First-principles data

[r2SCAN+rVV10] Na2TeBr6 in R-3: tellurium 5s occupation number per atom = 2.0, barycentre of the filled part of the Te 5s band referenced to the valence band edge Ev = -10.69 eV, tellurium 5p occupation number per atom = 2.8, bromine 4p occupation number per atom = 5.4, barycentre of the filled part of the Br 4p band referenced to the valence band edge Ev = -1.47 eV
[r²SCAN] monoclinic BiGaIr2S6 in P2_1/m: bismuth 6s occupation number per atom = 1.9, barycentre of the filled part of the Bi 6s band referenced to the valence band edge Ev = -10.85 eV, bismuth 6p occupation number per atom = 2.2, gallium 4s occupation number per atom = 1.0, barycentre of the filled part of the Ga 4s band referenced to the valence band edge Ev = -7.72 eV, gallium 4p occupation number per atom = 1.6
[r2SCAN+rVV10] triclinic Rb2Au2SnS4 in P-1: rubidium 4p occupation number per atom = 6.0, barycentre of the filled part of the Rb 4p band referenced to the valence band edge Ev = -10.33 eV, gold 5d occupation number per atom = 9.6, barycentre of the filled part of the Au 5d band referenced to the valence band edge Ev = -2.84 eV, tin 5s occupation number per atom = 1.2, barycentre of the filled part of the Sn 5s band referenced to the valence band edge Ev = -8.26 eV
[r²SCAN] cubic DyCu4Au in F-43m: dysprosium 5d occupation number per atom = 2.6, centroid of the occupied Dy 5d PDOS (EF = 0) = -2.95 eV, copper 3d occupation number per atom = 9.7, centroid of the occupied Cu 3d PDOS (EF = 0) = -3.07 eV, gold 5d occupation number per atom = 9.6, centroid of the occupied Au 5d PDOS (EF = 0) = -4.86 eV
[r2SCAN+U] monoclinic manganese orthoarsenate (Mn3(AsO4)2) in P2_1/c: oxygen 2p occupation number per atom = 5.1, barycentre of the filled part of the O 2p band referenced to the valence band edge Ev = -3.90 eV
[r2SCAN+U] orthorhombic TlCr2OsO8 in Cmmm: osmium 5d occupation number per atom = 5.0, centroid of the occupied Os 5d PDOS (EF = 0) = -5.63 eV, oxygen 2p occupation number per atom = 4.9, centroid of the occupied O 2p PDOS (EF = 0) = -3.94 eV
[r²SCAN] La2Mg3In4 in Cmce: indium 5p occupation number per atom = 2.6, centroid of the occupied In 5p PDOS (EF = 0) = -2.01 eV
[r²SCAN] Zr2FeAs in P21/m: arsenic 4p occupation number per atom = 3.8, centroid of the occupied As 4p PDOS (EF = 0) = -4.14 eV